Simulation summary

crystal, system, theory, remark, result
amorphous SiO2 surface with an OH density of 4.1 nm⁻², "reaction [CH3O3S]* + HfCp(NMe2)3 → NMe2* + [CH3O3S]Hf(C5H5)(NMe2)2 (HfCp(NMe2)3 = (cyclopentadienyl)tris(dimethylamido)hafnium) at a full inhibitor layer of methanesulfonic acid (bound by MeSO3H + OH* → CH3SO3* + H2O; 3.4 per nm²), less one molecule per cell,, 1.45 nm² cell, gas at 10 Pa", transition-state theory on HSE06-D3(BJ)//r2SCAN+rVV10, not checked against measurements; one patch of a glass that a learned potential made; the slab has a lower form; with estimated vibrations, log10 of the rate constant from the adsorbed state in s⁻¹ at 250 °C -0.3
amorphous Si3N4 with 4.3 NH2 and 4.3 NH per nm², "reaction N-H* + Hf(NMe2)4 → N-Hf(NMe2)3* + HNMe2 (Hf(NMe2)4 = tetrakis(dimethylamido)hafnium) at a full inhibitor layer of pivalic acid (bound by tBuCOOH + NH2* → C5H9O2* + NH3; 3.4 per nm²), 1.16 nm² cell, gas at 10 Pa", transition-state theory on rev-vdW-DF2//r2SCAN+rVV10, "not checked against measurements; from a constrained structure, not a true saddle; its edge-sharing tetrahedra may be unusually reactive; one patch of a glass that a learned potential made; the slab has a lower form; with estimated vibrations", log10 of the rate constant from the adsorbed state in s⁻¹ at 250 °C -84.5
amorphous Al2O3 with 7.2 OH per nm², "reaction PhCOOH → C7H5O2* + H* (by O-H scission; PhCOOH = benzoic acid), 1.11 nm² cell, gas at 10 Pa", transition-state theory on ωB97M-V//r2SCAN+rVV10, r2SCAN+rVV10 missed its lab check on sticking probabilities; includes a surface proton's move; one patch of a glass that a learned potential made; other bonds change too; the slab has a lower form, log10 of the rate constant from the adsorbed state in s⁻¹ at 250 °C 10.8
amorphous HfO2 surface with an OH density of 6.7 nm⁻², "reaction MoCl5 → MoCl4* + Cl* at a full inhibitor layer of 3-hexyne (bound by hexyne + H* → C6H11*; 2.5 per nm²), 1.19 nm² cell, gas at 10 Pa", transition-state theory on rev-vdW-DF2//r2SCAN+rVV10, "not checked against measurements; an unconfirmed saddle; includes a rearrangement of the surface; one patch of a glass that a learned potential made; the adsorbed precursor is ionized, so this holds only at about one per cell; with estimated vibrations", log10 of the rate constant from the adsorbed state in s⁻¹ at 400 °C 3.6